formula & case & method & remark & log₁₀ of the rate coefficient in cm³ molecule⁻¹ s⁻¹ at 100 °C in the high-pressure limit & log₁₀ of the rate coefficient in cm³ molecule⁻¹ s⁻¹ at 200 °C in the high-pressure limit & log₁₀ of the rate coefficient in cm³ molecule⁻¹ s⁻¹ at 300 °C in the high-pressure limit & log₁₀ of the rate coefficient in cm³ molecule⁻¹ s⁻¹ at 400 °C in the high-pressure limit \\
\hline
the gas-phase protolysis GeCl2F2 + HF → GeClF3 + HCl & - & transition-state theory with Eckart tunneling on PBE0-D3(BJ)//ωB97X-D3(BJ) & the same calculation in ωB97M-V missed its lab check on rates & -25.9 & -23.2 & -21.4 & -20.1 \\
gas-phase abstraction Sc(Me-amd)3 + CH3 → Sc(CH3NC(CH3)NCH2)(Me-amd)2 + CH4 & Me-amd: N,N'-dimethylacetamidinate & transition-state theory with Eckart tunneling on PBE0-D3(BJ)//ωB97X-D3(BJ) & not checked against measurements & -14.5 & -14.3 & -14.0 & -13.9 \\
gas-phase reaction of CrO2Cl2 with CH3CH(CH3)OH giving CrO2(CH3CH(CH3)O)Cl and HCl & - & transition-state theory with Eckart tunneling on r²SCAN-D4//ωB97X-D3(BJ) & the same calculation in ωB97M-V missed its lab check on rates & -20.0 & -19.1 & -18.5 & -18.0 \\
the gas-phase protolysis Rh(EtCp)(cod) + HCOOH → Rh(HCOO)(cod) + EtCpH & EtCpH: 1-ethylcyclopentadiene, cod: 1,5-cyclooctadiene & transition-state theory with Eckart tunneling on PBE0-D3(BJ)//ωB97X-D3(BJ) & the same calculation in ωB97M-V missed its lab check on rates; part of the path wasn't followed, so the barrier may be higher & -27.9 & -25.3 & -23.5 & -22.2 \\
gas-phase ligand exchange Hf(N(CH3)2)3Cp + Al(CH3)3 → Hf(N(CH3)2)2(CH3)Cp + Al(N(CH3)2)(CH3)2 & - & transition-state theory with Eckart tunneling on PBE0-D3(BJ)//ωB97X-D3(BJ) & not checked against measurements; part of the path wasn't followed, so the barrier may be higher; overstated, as the saddle lies below the reactants & -15.0 & -15.3 & -15.4 & -15.4 \\
the gas-phase ligand exchange SnH3Cl + SiH4 → SnH4 + SiH3Cl & - & transition-state theory with Eckart tunneling on PBE0-D3(BJ)//ωB97X-D3(BJ) & not checked against measurements & -32.6 & -28.3 & -25.4 & -23.4 \\
the gas-phase oxidative addition Ir(hfac)(CO)2 + CH3CH2I → Ir(C2H5)(hfac)I(CO)2 & hfac: hexafluoroacetylacetonate & transition-state theory with Eckart tunneling on PBE0-D3(BJ)//ωB97X-D3(BJ) & the same calculation in ωB97M-V missed its lab check on rates; may be far slower at low pressure; backside and radical paths weren't searched & -34.8 & -30.7 & -28.0 & -26.0 \\
the gas-phase insertion MoH2(EtCp)2 + SiH2 → MoH(EtCp)2(SiH3) & - & transition-state theory with Eckart tunneling on PBE0-D3(BJ)//ωB97X-D3(BJ) & the same calculation in ωB97M-V missed its lab check on rates; in ωB97M-V at 300 °C it's limited by collisions, so only an upper bound; overstated, as the saddle lies below the reactants; may be far slower at low pressure & -9.4 & -9.3 & -9.3 & -9.2 \\
insertion reaction SiBr4 + SiHCl → SiHBrClSiBr3 in the gas phase & - & transition-state theory with Eckart tunneling on PBE0-D3(BJ)//ωB97X-D3(BJ) & the same calculation in ωB97M-V missed its lab check on rates; may be far slower at low pressure & -12.4 & -12.8 & -13.0 & -13.2 \\
gas-phase protolytic ligand exchange between HfCl4 and CH3C(O)OH forming Hf(CH3C(O)O)Cl3 and HCl & - & transition-state theory with Eckart tunneling on ωB97M-V//ωB97X-D3(BJ) & this method missed its lab check on rates; overstated, as the saddle lies below the reactants & -13.3 & -13.6 & -13.7 & -13.7 \\
the gas-phase protolysis AlH(CH3)2 + CH3C(O)OH → AlH(CH3C(O)O)(CH3) + CH4 & - & transition-state theory with Eckart tunneling on PBE0-D3(BJ)//ωB97X-D3(BJ) & the same calculation in ωB97M-V missed its lab check on rates; in ωB97M-V at 300 °C it's limited by collisions, so only an upper bound; overstated, as the saddle lies below the reactants & -9.4 & -9.3 & -9.3 & -9.3 \\
SiClI3 + HI → SiI4 + HCl (gas-phase protonolysis) & - & transition-state theory with Eckart tunneling on CCSD(T)//ωB97X-D3(BJ) & the same calculation in ωB97M-V missed its lab check on rates; its basis overbinds saddles with such heavy atoms, so the barrier is probably too low & -38.8 & -33.5 & -29.9 & -27.5 \\